Computed values

- intermetallic Ru3Cu (#47): HSE06 (remark: without LO-TO splitting) highest-frequency Γ mode without LO–TO splitting 261 cm⁻¹
- MgLuCu2 (Fm-3m): PBEsol (remark: without LO-TO splitting) highest-frequency Γ mode without LO–TO splitting 245 cm⁻¹
- Al5N2P2Sb (R3m), +2.25% uniaxial strain along [11-20], other dimensions held: r2SCAN (remark: without LO-TO splitting) highest-frequency Γ mode without LO–TO splitting 724 cm⁻¹
- Nb5In (P-62m): PBEsol (remark: without LO-TO splitting) highest-frequency Γ mode without LO–TO splitting 227 cm⁻¹
- Hg2ZnSSe2 (#44), lattice fixed to that of Cd2ZnSSe2: PBEsol (remark: without LO-TO splitting) highest-frequency Γ mode without LO–TO splitting 268 cm⁻¹
- HfTe (I41md): vdW-DF3-opt1 (remark: without LO-TO splitting) highest-frequency Γ mode without LO–TO splitting 184 cm⁻¹
- TiZr3SSe7 (#156): r2SCAN+D3(BJ) (remark: without LO-TO splitting) highest-frequency Γ mode without LO–TO splitting 326 cm⁻¹
- tin monoxide (SnO) (#31), [100], [001] shear strain component = +3.6%: LDA (remark: without LO-TO splitting) highest-frequency Γ mode without LO–TO splitting 479 cm⁻¹
- BaSr2CaSe4 (barium strontium calcium selenide) (#10), [100] axis strained uniaxially by -2%: r2SCAN (remark: without LO-TO splitting) highest-frequency Γ mode without LO–TO splitting 188 cm⁻¹
- intermetallic Hf2VMo2 (#166), [11-20] axis strained uniaxially by +3.6%: PBEsol (remark: without LO-TO splitting) highest-frequency Γ mode without LO–TO splitting 217 cm⁻¹
- Ge3ScGaTe6 (R3m): r2SCAN+rVV10 (remark: without LO-TO splitting) highest-frequency Γ mode without LO–TO splitting 251 cm⁻¹
- Sr2NbO4 (I4/mmm), at 20 GPa: HISS (remark: without LO-TO splitting) highest-frequency Γ mode without LO–TO splitting 791 cm⁻¹
- intermetallic ZrAuCu4 (#216), biaxially strained by +0.8% in the (111) plane: PET-MAD-S 1.6 (machine-learned potential) (remark: without LO-TO splitting) highest-frequency Γ mode without LO–TO splitting 330 cm⁻¹
- Hf2ZnN (hafnium zinc nitride) (#166), biaxially strained by +2.4% in the (0001) plane: HSE06 (remark: without LO-TO splitting) highest-frequency Γ mode without LO–TO splitting 510 cm⁻¹
- SrMg4Sc (F-43m): PBEsol (remark: without LO-TO splitting) highest-frequency Γ mode without LO–TO splitting 323 cm⁻¹
- Sn4CGe3 (#115): rev-vdW-DF2 (remark: without LO-TO splitting) highest-frequency Γ mode without LO–TO splitting 399 cm⁻¹